First-principles data

compound & symmetry & case & functional & remark & maximum zone-center phonon frequency (no LO-TO splitting) [cm^-1] \\
\hline
Zn5Se4Te & I-4m2, no. 119 & - & DFT (PBEsol) & without LO-TO splitting & 233 \\
Cs2Li2ThO4 & C2/m & on the lattice of Rb2Li2ThO4 & DFT (r2SCAN) & without LO-TO splitting & 584 \\